{"compound": "Co (0001) [P63/mmc]/CuS (0001) [P63/mmc] junction, coincidence cell 2", "method": "r2SCAN+rVV10", "work of interfacial separation [J m⁻²]": 2.12, "minimum atom–atom distance between film and substrate [Å]": 2.26}
{"compound": "WSe2 (0001) [P63/mmc]/ZnSnP2 (101) [I-42d] junction", "method": "r2SCAN+rVV10", "work of interfacial separation [J m⁻²]": 0.225, "minimum atom–atom distance between film and substrate [Å]": 3.07, "dipole potential step across the interface [eV]": -0.176}
{"compound": "Al (100) [Fm-3m]/InGaN2 (100) [Pmc21] [wurtzite (11-20)] junction", "method": "r2SCAN+rVV10", "remark": "this method failed a lab check: work of separation", "work of interfacial separation [J m⁻²]": 2.42}
{"compound": "Ba3In2O6 (001) [I4/mmm]/CaSe (100) [Fm-3m] junction", "method": "r2SCAN+rVV10", "work of interfacial separation [J m⁻²]": 1.28, "minimum atom–atom distance between film and substrate [Å]": 2.39, "dipole potential step across the interface [eV]": -1.94}
{"compound": "CaP (10-10) [P-62m]/Sr3Ti2O7 (001) [I4/mmm] junction", "method": "r2SCAN+rVV10", "work of interfacial separation [J m⁻²]": 0.869, "minimum atom–atom distance between film and substrate [Å]": 2.31, "dipole potential step across the interface [eV]": 1.68}
{"compound": "ScS (100) [Fm-3m]/Al (100) [Fm-3m] junction", "method": "r2SCAN+rVV10", "work of interfacial separation [J m⁻²]": 1.12, "minimum atom–atom distance between film and substrate [Å]": 2.82, "work function of the film minus that of the substrate [eV]": -1.47}
{"compound": "Y4C5 (110) [Pbam]/W (100) [Im-3m] junction", "method": "r2SCAN+rVV10", "work of interfacial separation [J m⁻²]": 3.36, "minimum atom–atom distance between film and substrate [Å]": 2.00, "work function of the film minus that of the substrate [eV]": -0.733}
{"compound": "TiAl (110) [P4/mmm]/AgCuS (010) [Cmcm] junction", "method": "r2SCAN+rVV10", "remark": "this method failed a lab check: work of separation", "work of interfacial separation [J m⁻²]": 2.33}
{"compound": "Pmc21 ScAlN2(010) [wurtzite (10-10)] on P63/m Ba4Ta2O9(10-10)", "method": "r2SCAN+rVV10", "work of interfacial separation [J m⁻²]": 0.850, "minimum atom–atom distance between film and substrate [Å]": 2.06, "dipole potential step across the interface [eV]": 0.811}
{"compound": "Fm-3m Al(111) on C2/m AlNbO4(110)", "method": "r2SCAN+rVV10", "remark": "this method failed a lab check: work of separation", "work of interfacial separation [J m⁻²]": 0.929}
{"compound": "NbAs2 (10-1) [C2/m]/Cu2CdGeSe4 (103) [I-42m] junction", "method": "r2SCAN+rVV10", "remark": "this method failed a lab check: work of separation", "work of interfacial separation [J m⁻²]": 0.726}
{"compound": "HoTe (100) [Fm-3m]/GeTe (11-20) [R3m] junction", "method": "r2SCAN+rVV10", "remark": "this method failed a lab check: work of separation", "work of interfacial separation [J m⁻²]": 0.623}
{"compound": "TaC (100) [Fm-3m]/CoGa (110) [Pm-3m] junction", "method": "r2SCAN+rVV10", "work of interfacial separation [J m⁻²]": 2.11, "minimum atom–atom distance between film and substrate [Å]": 1.88, "work function of the film minus that of the substrate [eV]": -1.29}
{"compound": "P63/mmc Re(0001) on R-3c Cr2O3(01-12), fit 2", "method": "r2SCAN+rVV10", "remark": "this method failed a lab check: work of separation", "work of interfacial separation [J m⁻²]": 2.52}
{"compound": "RbIO3 (11-20) [R3m]/Ge (110) [Fd-3m] junction", "method": "r2SCAN+rVV10", "work of interfacial separation [J m⁻²]": 0.611, "minimum atom–atom distance between film and substrate [Å]": 1.93, "dipole potential step across the interface [eV]": -1.43}
{"compound": "Sc(0001) on Sc2O3(110) (bixbyite structure)", "method": "r2SCAN+rVV10", "remark": "this method failed a lab check: a work of adhesion's change between two substrates", "work of separation (WoS) [J m⁻²]": 1.99, "min(W_sep, 2γ_metal) [J m⁻²]": 1.99, "contact angle [degrees]": 71.0}